DFT results

Mg6GeO8 (Fm-3m), -0.8% biaxial strain in the (001) plane; PBEsol; E_strained − E_unstrained: 1.299 meV atom⁻¹; avg. in-plane stress (+ = tension): -2.429 GPa
BaCrO4 (#88), ε_[100] = -0.5%, uniaxial; r2SCAN; E_strained − E_unstrained: 0.071 meV atom⁻¹; uniaxial tensile stress (negative in compression): -0.138 GPa
ordered Sc0.6Ga0.4N (#119), -3.6% biaxial strain parallel to (001); PET-MAD-S 1.6+D3(BJ) (machine-learned potential); E_strained − E_unstrained: 21.39 meV atom⁻¹; avg. in-plane stress (+ = tension): -7.719 GPa
Ba2Mg2Sb3 (#12), ε_[001] = +1%, uniaxial; PBEsol; E_strained − E_unstrained: 0.613 meV atom⁻¹; uniaxial tensile stress (negative in compression): 0.607 GPa